compound; symmetry; method; result
BaSrAu4Ag2Zn4; C2/m; PET-OMat-S (machine-learned potential); E_f -0.42 eV atom⁻¹
SrCu2; I41/amd; HSE06; B0 43 GPa